First-principles data

non-crystalline SiO2 with 4.1 surface OH groups per square nanometer, reaction O-H* + Hf(NEtMe)4 → O-Hf(NEtMe)3* + HNEtMe (Hf(NEtMe)4 = tetrakis(ethylmethylamido)hafnium) at a full inhibitor layer of acetic acid (bound by AcOH + OH* → C2H3O2* + H2O; 3.4 per nm²), 1.45 nm² cell, gas at 10 Pa | transition-state theory on optB88-vdW//r2SCAN+rVV10 (remark: not checked against measurements; from a constrained structure, not a true saddle; one patch of a glass that a learned potential made; the slab has a lower form; with estimated vibrations) | log10 of the net rate per site in s⁻¹ at 150 °C, ignoring competing reactions -0.2 | log10 of the net rate per site in s⁻¹ at 250 °C, ignoring competing reactions -1.7 | log10 of the net rate per site in s⁻¹ at 350 °C, ignoring competing reactions -2.7
stack of 5 MoS2 monolayers arranged as AbA CaC AcA CbC BcB, sites lettered from the bottom, anions in capitals | r2SCAN+rVV10 (remark: not checked against measurements) | V_2 − V_1 (mean electrostatic potential at each layer's atoms, layers numbered from the bottom) 61.8 mV | charge transfer (CT) in electrons from lower layer 1 to upper layer 2 -1.79 ×10¹² cm⁻² | V_3 − V_2 (mean electrostatic potential at each layer's atoms, layers numbered from the bottom) 0.3 mV | charge transfer (CT) in electrons from lower layer 2 to upper layer 3 0.00 ×10¹² cm⁻² | V_4 − V_3 (mean electrostatic potential at each layer's atoms, layers numbered from the bottom) -55.9 mV | charge transfer (CT) in electrons from lower layer 3 to upper layer 4 1.77 ×10¹² cm⁻²